crystal, symmetry, functional, "E_mix (ref. In2SnSe and In2SnS, both I-42d) [meV/atom]"
In4Sn2SeS, I-4, HSE06, 1.267